DFT (r2SCAN) run on AlRu3Ge2 (space group P4/mmm) finished: nearest neighbours (Ru–Ge) = 2.55 Å, nearest neighbours (Ru–Al) = 2.61 Å
DFT (r2SCAN) run on Sr2Au6ZnSn (space group C2/m) finished: states at the Fermi level per eV per atom of its element (Sr 4d) = 0.34, states at the Fermi level per eV per atom of its element (Au 5d) = 0.057, states at the Fermi level per eV per atom of its element (Zn 3d) = 0.007, states at the Fermi level per eV per atom of its element (Sn 5s) = 0.047, states at the Fermi level per eV per atom of its element (Sn 5p) = 0.50
hybrid DFT (HSE06) run on PuCd2AgO6 (space group R3) finished: calculated band gap = 1.69 eV
DFT (r2SCAN) run on Rb2PaF6 (space group P42/mnm) finished: electrons per atom (filled shells, Rb 4p) = 6.0, band centre from the valence band top (filled shells, Rb 4p) = -12.04 eV, electrons per atom (filled shells, Pa 6d) = 1.1, band centre from the valence band top (filled shells, Pa 6d) = -7.12 eV, electrons per atom (filled shells, Pa 5f) = 1.7, band centre from the valence band top (filled shells, Pa 5f) = -2.59 eV
DFT (r2SCAN) run on InAg4La (space group F-43m) finished: shear modulus = 33.8 GPa, Young's modulus = 89.1 GPa, Poisson ratio = 0.32, density = 8.96 g/cm³, hydrostatic bulk modulus = 82.8 GPa, universal anisotropy index = 0.26
r2SCAN shifted to the HSE06 gap run on Gd2EuO4 (space group Fd-3m) finished: direct absorption at 589 nm = 0.00 per μm, efficiency of an ideal solar cell 0.5 μm thick by direct absorption = 15.8 %
DFT (r2SCAN) run on Al2Ir2FeMnTi2 (space group P-4m2) finished: mean interband ε2 from 800 to 2500 nm = 28
r2SCAN+rVV10 run on HfK4S4 (space group P-1) finished: volume = 31.5 Å³/atom
GW (G₀W₀@r2SCAN) run on ZnLa2Se4 (space group Fd-3m) finished: calculated band gap = 1.33 eV; vs experiment: ZnLa2Se4 (phase not stated): band gap 1.86 eV
DFT (r2SCAN) run on Pd2ZrY (space group P4/mmm) finished: nearest neighbours (Zr–Pd) = 2.83 Å, nearest neighbours (Y–Pd) = 3.13 Å
DFT (r2SCAN) run on NbMgLa2O6 (space group P21/c) finished: bulk modulus = 155 GPa
r2SCAN shifted to the HSE06 gap run on hexagonal HoO3H3 (remark: 4f levels left out) finished: onset of direct absorption at 1 per μm = 5.57 eV, calculated onset above band gap = 0.06 eV, onset of direct absorption at 10 per μm = 6.61 eV, direct absorption at 589 nm = 0.00 per μm, efficiency of an ideal solar cell 0.5 μm thick by direct absorption = 0.0 %
r2SCAN+U run on Sr2NiTeO6 (space group P21/c) finished: nearest neighbours (Te–O) = 1.92 Å, nearest neighbours (Ni–O) = 2.08 Å, nearest neighbours (Sr–O) = 2.53 Å
r2SCAN+rVV10 run on RuTlRb2Cl6 (space group I4/m) finished: volume = 28.9 Å³/atom
DFT (r2SCAN) run on AlB2-type GdB2 finished: electrons per atom (filled shells, Gd 5d) = 2.1, band centre from the Fermi level (filled shells, Gd 5d) = -2.84 eV, electrons per atom (filled shells, Gd 4f) = 7.0, band centre from the Fermi level (filled shells, Gd 4f) = -4.14 eV, electrons per atom (filled shells, B 2p) = 2.4, band centre from the Fermi level (filled shells, B 2p) = -2.90 eV
DFT (r2SCAN) run on ScMg2In4 (space group Cmmm) finished: interband ε2 (3 eV) = 12, interband ε2 (5 eV) = 4.6